First-principles data

- UB6O12 (#148), (3-1-21) slab: r²SCAN+rVV10 (remark: about 1.4 eV less on a face of like energy) semilocal ionisation energy 8.90 eV, semilocal electron affinity 6.66 eV
- PbTiO4 (Cmmm), (010) surface: r²SCAN+rVV10 (remark: the crystal distorts in a learned potential) semilocal ionisation energy 7.41 eV, semilocal electron affinity 6.12 eV
- rock-salt CaO (Fm-3m), (100) surface, against: Si: r²SCAN+rVV10 semilocal ionisation energy 4.42 eV, semilocal electron affinity 0.26 eV; vs observed: CaO (Fm-3m): electron affinity 1 eV
- LiZn8InSe7S3 (#10), (0 0 1) slab: r²SCAN+rVV10 semilocal ionisation energy 6.53 eV, semilocal electron affinity 4.69 eV
- NaAgF4 (Cmc21), (010) surface: r²SCAN+rVV10 (remark: the crystal distorts in a learned potential) semilocal ionisation energy 9.06 eV, semilocal electron affinity 6.83 eV
- Cs4Rb6K4Si4Te3F24 (R-3m), (0001) surface: r2SCAN (remark: about 0.5 eV more on a face of like energy) semilocal ionisation energy 2.67 eV, semilocal electron affinity 0.12 eV
- ZnPd(BO3)2 (#148), (0001) slab: r²SCAN+rVV10 (remark: about 1.8 eV more on a face of like energy) semilocal ionisation energy 6.36 eV, semilocal electron affinity 4.36 eV
- Ba4LaAsS4 (I4/m), (130) surface: r²SCAN+rVV10 semilocal ionisation energy 3.52 eV, semilocal electron affinity 2.52 eV
- K2Ba3Hf2O5ClF5 (#129), (0 0 1) slab, against: CdTe: r2SCAN semilocal ionisation energy 5.12 eV, semilocal electron affinity 1.03 eV
- titanite-type CaSi2O5 (C2/c), (100) surface: r²SCAN+rVV10 semilocal ionisation energy 7.06 eV, semilocal electron affinity 1.20 eV
- CdPtW3Se12 (P312), (0001) surface: r²SCAN+rVV10 (remark: the crystal distorts in a learned potential) semilocal ionisation energy 5.52 eV, semilocal electron affinity 4.93 eV
- RbGa2Al5O2N6 (Cmc21), (010) surface: r²SCAN+rVV10 semilocal ionisation energy 0.84 eV, semilocal electron affinity -2.42 eV
- KSc3Ta2W2O16 (#13), (0 1 0) slab: r2SCAN semilocal ionisation energy 7.24 eV, semilocal electron affinity 3.40 eV
- Na2LiYIn2S6 (#12), (1 3 1) slab, against: water: r2SCAN semilocal ionisation energy 5.72 eV, semilocal electron affinity 3.19 eV
- LiMg2(OH)2F3 (#156), (0001) slab, against: CdTe: r²SCAN+rVV10 semilocal ionisation energy 5.02 eV, semilocal electron affinity 0.43 eV
- Li2ZnSiSe4 (#31), (0 1 0) slab, against: water: r²SCAN+rVV10 semilocal ionisation energy 5.54 eV, semilocal electron affinity 3.08 eV
- ordered Ga0.5Al0.5AsO4 (#2), (0 1 0) slab: r²SCAN+rVV10 semilocal ionisation energy 9.18 eV, semilocal electron affinity 6.19 eV
- LiGeSeS (#14), (1 0 0) slab, against: water: r²SCAN+rVV10 semilocal ionisation energy 5.27 eV, semilocal electron affinity 3.27 eV
- CsPrMgTe3 (#63), (0 1 0) slab, against: GaAs: r²SCAN+rVV10 (remark: 4f levels left out) semilocal ionisation energy 3.43 eV, semilocal electron affinity 1.54 eV
- wurtz-stannite Li2CdSnS4, (1 1 0) slab: r²SCAN+rVV10 semilocal ionisation energy 6.21 eV, semilocal electron affinity 3.64 eV
- ZnAu3O4 (#166), (0001) slab: r²SCAN+rVV10 (remark: a learned potential puts a cut that couldn't be used 0.35 J/m² lower) semilocal ionisation energy 6.32 eV, semilocal electron affinity 5.66 eV
- Cs2PtTe3 (#11), (1 0 0) slab: r²SCAN+rVV10 semilocal ionisation energy 3.40 eV, semilocal electron affinity 2.41 eV
- BaAs2N4 (#97), (1 0 0) slab: r2SCAN semilocal ionisation energy 6.02 eV, semilocal electron affinity 2.95 eV
- WSeS (#164), (0001) slab: r²SCAN+rVV10 (remark: about 0.7 eV more on a face of like energy) semilocal ionisation energy 4.13 eV, semilocal electron affinity 3.53 eV
- Mg3CdTe4 (I-42m), (110) surface, atoms: as cut, against: water: r²SCAN+rVV10 semilocal ionisation energy 5.22 eV, semilocal electron affinity 2.53 eV
- LiDyO2 (R-3m), (10-14) surface, against: CdTe: r²SCAN+rVV10 (remark: the crystal distorts in a learned potential; 4f levels left out) semilocal ionisation energy 5.10 eV, semilocal electron affinity 0.22 eV
- HoGeTe3 (#148), (11-20) slab, against: TiO2: r²SCAN+rVV10 (remark: 4f levels left out) semilocal ionisation energy 5.96 eV, semilocal electron affinity 5.00 eV
- LiZn2InSeS3 (Pmn21), (110) surface: r²SCAN+rVV10 semilocal ionisation energy 6.15 eV, semilocal electron affinity 3.74 eV
- GeMoO5 (P4/n), (001) surface: r²SCAN+rVV10 semilocal ionisation energy 9.00 eV, semilocal electron affinity 6.19 eV
- KVN2 (Cmce), (010) surface: r²SCAN+rVV10 semilocal ionisation energy 3.30 eV, semilocal electron affinity 1.86 eV
- Na2ZnSi5 (I-42d), (110) surface, atoms: as cut: r²SCAN+rVV10 semilocal ionisation energy 4.42 eV, semilocal electron affinity 3.88 eV
- Li3Ba3CaLuHfO9 (#20), (1 1 0) slab: r2SCAN semilocal ionisation energy 3.80 eV, semilocal electron affinity 0.38 eV